Computed values

r2SCAN run on Y2Fe17N3 in P63/mmc finished: minimum iron–nitrogen bond distance d_min = 1.88 Å, nearest-neighbour Fe–Fe distance = 2.39 Å, minimum yttrium–nitrogen bond distance d_min = 2.45 Å
r2SCAN run on Li3MnV2S6 in C2/m finished: minimum vanadium–sulfur bond distance d_min = 2.37 Å, minimum manganese–sulfur bond distance d_min = 2.39 Å, minimum lithium–sulfur bond distance d_min = 2.56 Å
r2SCAN run on Y3S4 in C2/m finished: minimum yttrium–sulfur bond distance d_min = 2.69 Å
r2SCAN+U run on Rb4CuHg3F12 in I4/mmm finished: minimum copper–fluorine bond distance d_min = 1.94 Å, minimum mercury–fluorine bond distance d_min = 2.14 Å, minimum rubidium–fluorine bond distance d_min = 3.13 Å
r2SCAN run on Y2Al in Cmcm finished: minimum yttrium–aluminum bond distance d_min = 3.08 Å
r2SCAN+rVV10 run on La4AsSeS2 in P2/m finished: minimum lanthanum–sulfur bond distance d_min = 2.94 Å, minimum lanthanum–arsenic bond distance d_min = 3.02 Å, minimum lanthanum–selenium bond distance d_min = 3.06 Å
r2SCAN run on BaPd2Sn in P63/mmc finished: minimum palladium–tin bond distance d_min = 2.72 Å, minimum barium–palladium bond distance d_min = 3.26 Å
r2SCAN run on LaCoSb3 in Pbcm finished: minimum cobalt–antimony bond distance d_min = 2.57 Å, nearest-neighbour Sb–Sb distance = 3.02 Å, minimum lanthanum–antimony bond distance d_min = 3.28 Å
r2SCAN run on Cs2Pt in P63/mmc finished: minimum cesium–platinum bond distance d_min = 3.33 Å, nearest-neighbour Cs–Cs distance = 3.88 Å
r2SCAN run on SnB5O7F3 in Cmc21 finished: minimum boron–oxygen bond distance d_min = 1.36 Å, minimum boron–fluorine bond distance d_min = 1.41 Å, minimum tin–fluorine bond distance d_min = 2.34 Å
r2SCAN+rVV10 run on Tl4CePu3Se8 in R-3m finished: minimum plutonium–selenium bond distance d_min = 2.93 Å, minimum cerium–selenium bond distance d_min = 2.96 Å, minimum thallium–selenium bond distance d_min = 3.29 Å
r2SCAN run on AgInGaSn in Pmm2 finished: minimum silver–gallium bond distance d_min = 2.79 Å, minimum gallium–tin bond distance d_min = 2.91 Å, minimum silver–indium bond distance d_min = 3.02 Å
r2SCAN run on La5Ge3C in P63/mcm finished: minimum lanthanum–carbon bond distance d_min = 2.65 Å, minimum lanthanum–germanium bond distance d_min = 3.22 Å
r2SCAN run on ZrPtCu in I4mm finished: minimum zirconium–copper bond distance d_min = 2.73 Å, minimum platinum–copper bond distance d_min = 2.78 Å
r2SCAN+rVV10 run on Y4RhTeSe2 in P2/m finished: minimum yttrium–rhodium bond distance d_min = 2.78 Å, minimum yttrium–selenium bond distance d_min = 2.85 Å, minimum yttrium–tellurium bond distance d_min = 3.02 Å
r2SCAN run on Ba2CaAg2CuF14 in C2/c finished: minimum copper–fluorine bond distance d_min = 1.88 Å, minimum silver–fluorine bond distance d_min = 2.05 Å, minimum calcium–fluorine bond distance d_min = 2.28 Å, minimum barium–fluorine bond distance d_min = 2.58 Å
r2SCAN run on Cu7As in Fm-3m finished: minimum copper–arsenic bond distance d_min = 2.58 Å, nearest-neighbour Cu–Cu distance = 2.58 Å
r2SCAN+U run on SrPuBr6 in R-3 finished: minimum plutonium–bromine bond distance d_min = 2.77 Å, minimum strontium–bromine bond distance d_min = 3.07 Å
r2SCAN run on YCoAl5 in P4/mmm finished: minimum cobalt–aluminum bond distance d_min = 2.45 Å, minimum yttrium–aluminum bond distance d_min = 2.96 Å
r2SCAN run on Zr4CoP in P4/mcc finished: minimum zirconium–cobalt bond distance d_min = 2.71 Å, nearest-neighbour P–P distance = 2.73 Å
r2SCAN run on Y2ZnGa in Fm-3m finished: minimum yttrium–gallium bond distance d_min = 3.08 Å, minimum yttrium–zinc bond distance d_min = 3.08 Å
r2SCAN run on KLuCuS3 in Cmcm finished: minimum copper–sulfur bond distance d_min = 2.28 Å, minimum lutetium–sulfur bond distance d_min = 2.66 Å, minimum potassium–sulfur bond distance d_min = 3.25 Å
r2SCAN run on Zr2N in I41/amd finished: minimum zirconium–nitrogen bond distance d_min = 2.24 Å
r2SCAN+rVV10 run on Na2CaNpTe4 in P2/m finished: minimum neptunium–tellurium bond distance d_min = 3.02 Å, minimum calcium–tellurium bond distance d_min = 3.15 Å, minimum sodium–tellurium bond distance d_min = 3.17 Å
r2SCAN run on G-phase Ta6Fe16Si7 in Fm-3m finished: minimum iron–silicon bond distance d_min = 2.31 Å, minimum tantalum–iron bond distance d_min = 2.75 Å
r2SCAN run on PdAg3 in Pmmn finished: nearest-neighbour Ag–Ag distance = 2.83 Å, minimum palladium–silver bond distance d_min = 2.85 Å
r2SCAN run on ordered YPt2Ga0.5Al1.5 in P-4m2 finished: minimum platinum–aluminum bond distance d_min = 2.42 Å, minimum platinum–gallium bond distance d_min = 2.54 Å, minimum yttrium–platinum bond distance d_min = 3.13 Å
r2SCAN run on MgNbRuAl in F-43m finished: minimum magnesium–aluminum bond distance d_min = 2.72 Å, minimum magnesium–niobium bond distance d_min = 2.72 Å, minimum niobium–ruthenium bond distance d_min = 2.72 Å
r2SCAN run on Au2Sn in Pnma finished: minimum gold–tin bond distance d_min = 2.79 Å, nearest-neighbour Au–Au distance = 2.84 Å
r2SCAN run on Sc2ZnSe in Cmcm finished: nearest-neighbour Zn–Zn distance = 2.60 Å, minimum scandium–selenium bond distance d_min = 2.67 Å
r2SCAN+U+rVV10 run on KCdMnCl5 in C2/c finished: minimum manganese–chlorine bond distance d_min = 2.36 Å, minimum cadmium–chlorine bond distance d_min = 2.52 Å, minimum potassium–chlorine bond distance d_min = 3.07 Å
r2SCAN run on Sr3In2(SeO3)6 in R-3c finished: minimum selenium–oxygen bond distance d_min = 1.67 Å, minimum indium–oxygen bond distance d_min = 2.15 Å, minimum strontium–oxygen bond distance d_min = 2.57 Å